## bare Ru(0001) surface, MoO2Cl2 adsorbed on a full inhibitor layer of bis(dimethylamino)dimethylsilane (bound by SiMe2(NMe2)2 → SiC6H17N2* + ½ H2; 1.9 per nm²), 1.57 nm² cell
r2SCAN+rVV10 results
remark: not checked against measurements; it binds more strongly between the inhibitors; the adsorbed precursor is ionized, so this holds only at about one per cell
molecular adsorption energy, E(surface + molecule) − E(surface) − E(molecule): -1.11 eV

## amorphous SiO$_2$ surface with an OH density of 4.1 nm⁻², bis(ethylcyclopentadienyl)ruthenium adsorbed on a full inhibitor layer of methanesulfonic acid (bound by MeSO3H + OH* → CH3SO3* + H2O; 3.4 per nm²), 1.45 nm² cell, gas at 10 Pa
transition-state theory on r2SCAN+rVV10 results
remark: not checked against measurements; one patch of a glass that a learned potential made; the slab has a lower form; with estimated vibrations
log10 of the equilibrium fractional coverage by the intact molecule at 250 °C, ignoring reactions: -7.7

## InGaZnO$_4$ (amorphous), Zn atom (neighbours O at 2.00, 2.12, 2.14 and 2.15 Å; H at 1.72 Å; nearest metal In at 3.07 Å; 1.72 Å from the defect) at an O vacancy holding two H (charge +2; as one H on metal and a hydroxyl; the missing O was bonded to 2 Ga and 1 Zn; nearest metals Ga at 2.0 Å, Zn at 2.1 Å, Ga at 2.5 Å, Ga at 3.1 Å and In at 3.4 Å)
LAK on r2SCAN geometries results
remark: such values missed their lab check; a learned potential made the glass
⁶⁷Zn quadrupolar coupling constant C_Q: 18.0 MHz
electric field gradient asymmetry parameter: 0.67

## freestanding (001)-oriented HfO$_2$ thin film 6 cation layers thick, cut from the ferroelectric orthorhombic Pca2_1 phase, polar axis c, with 1 × (3 O replaced by 2 N) on each face per 26 Å² cell, faces named by its polarization as cut
r2SCAN+rVV10 results
remark: not checked against measurements
bulk energy of the parent phase with respect to monoclinic P21/c bulk: 44.8 meV per cation

## pristine Mo(110), O atom (in CO; bonded to C, and to 2 Mo of the surface) of the adsorbed product of the step Ru(dmbd)(CO)3 → Ru(dmbd)(CO)2* + CO* (dmbd = 2,3-dimethylbutadiene), coverage 0.89 per nm²
r2SCAN+rVV10 results
remark: the product may have lower forms
oxygen–carbon bond length: 1.28 Å
shortest O–Mo_surf bond distance: 2.30 Å
longest O–Mo bond length to the surface: 2.32 Å
height h above the top non-H atom of the adsorbate-free slab: 1.9 Å